DFT results

Formula & Case & Functional & Remark & Change in electrostatic potential from the bottom vacuum to the top vacuum [mV] \\
\hline
antiparallel bilayer of HfS2 on GaS midway between AbbA BaC and AbbA CbA stacking & stacking listed bottom to top, anions in uppercase, layers strained to a common in-plane lattice constant & optB86b-vdW & not checked against measurements & -40.7 \\